Simulation summary

cubic Co1 Si2 (space group Fm-3m), V_Co–O complex
functional: DFT (r2SCAN)
remark: not checked against measurements
log10 of the vacancy-to-host-atom ratio at which half of the oxygen is trapped at 100 °C: -16.8
log10 of the vacancy-to-host-atom ratio at which half of the oxygen is trapped at 400 °C: -9.3
log10 of the vacancy-to-host-atom ratio at which half of the oxygen is trapped at 800 °C: -5.8